* Rb2AgAsS4 (#2), neutral Ag vacancy, 32 atoms per supercell, pure elements as reference: hybrid DFT (HSE06) (remark: doubtful: it includes the strain energy of another functional's geometry) formation energy 1.78 eV